{"compound": "chalcopyrite ZnSiSb2", "method": "GGA-PBEsol", "bulk modulus [GPa]": 57}
{"compound": "ZnZr3", "space_group": "#223", "method": "PET-OMAD-S (machine-learned potential)", "bulk modulus [GPa]": 99}
{"compound": "CaSbS2Br", "space_group": "#12", "method": "PET-MAD-S 1.6+D3(BJ) (machine-learned potential)", "bulk modulus [GPa]": 30}
{"compound": "Lu4CNO2", "space_group": "#139", "method": "GGA-PBEsol", "bulk modulus [GPa]": 173}
{"compound": "IrCoTi2Zr2Si4", "space_group": "#21", "method": "GGA-PBEsol", "bulk modulus [GPa]": 169}
{"compound": "Sc3SeS2", "space_group": "#71", "method": "GGA-PBEsol", "bulk modulus [GPa]": 103}
{"compound": "Al3P2As", "space_group": "#119", "method": "PET-OMAD-S+D3(BJ) (machine-learned potential)", "bulk modulus [GPa]": 82}
{"compound": "perovskite KZnF3", "space_group": "Pm-3m", "method": "GGA-PBEsol", "bulk modulus [GPa]": 81, "measured": "bulk modulus = 79.97 GPa (cubic perovskite, 295 K, adiabatic, from single-crystal elastic constants, ultrasonic pulse)"}
{"compound": "Ag3RbTe2", "space_group": "#164", "method": "MACE-MPA-0 (machine-learned potential)", "remark": "doubtful: it relaxed to a cell whose proportions differ from the given one's by over 8%", "bulk modulus [GPa]": 12}
{"compound": "Ru3AgCu2", "space_group": "P4/mmm", "method": "GGA-PBEsol", "bulk modulus [GPa]": 226}
{"compound": "ZnCd3BeTe5", "space_group": "#160", "method": "GGA-PBEsol", "bulk modulus [GPa]": 45}
{"compound": "NbHf2Te6", "space_group": "#162", "method": "HSE06+D3(BJ)", "bulk modulus [GPa]": 43}